Simulation summary

| formula | symmetry | functional | result |
|---|---|---|---|
| Ca2AsSb2 | Immm | DFT-PBEsol | softest optical mode frequency at q = 0 (negative if unstable) 67.59 cm^-1 |
| Ga2InScN4 | I-4 | DFT (r2SCAN) | softest optical mode frequency at q = 0 (negative if unstable) 163.0 cm^-1; direction-averaged optical dielectric constant 6.116; directionally averaged long-wavelength refractive index 2.473; birefringence Δn (ne − no) -0.037 |
| CuTlTe2 | I-42d | DFT (LDA) | softest optical mode frequency at q = 0 (negative if unstable) 34.42 cm^-1 |
| Be3HgS3Se | R3m | hybrid DFT (HSE06) | softest optical mode frequency at q = 0 (negative if unstable) 40.44 cm^-1 |